Computed values

| Compound | Symmetry | Case | Method | Remark | Voronoi spin population of the atom [electrons] |
|---|---|---|---|---|---|
| HfO2 | Pca21 | vacancy of Hf, charge -1, spin 1/2, about C1 symmetry, nucleus: Hf with 7 O at 2.06 to 2.39 Å, 3.23 Å from the atom with the most spin | DD-PBE0 on HSE06 geometries | the state is in doubt; the electron may be partly the host's own | -0.003 |
| diamond cubic Si | Fd-3m | Sb on Si's site next to a vacancy of Si, charge 0, spin 1/2, about Cs symmetry, nucleus: Si with 3 Si at 2.36 to 2.50 Å, 3.67 Å from the atom with the most spin, mean of 2 alike | PBEsol on HSE06 geometries | the ground state is unsure | 0.022 |
| 4H-SiC | - | Mn_Si center, 4H polytype, charge -2, spin 5/2, on the hexagonal site of Si, about C3v symmetry, nucleus: Si with 4 C at 1.82 to 1.90 Å, 3.08 Å from the atom with the most spin, mean of 3 alike | PBEsol on HSE06 geometries | - | 0.025 |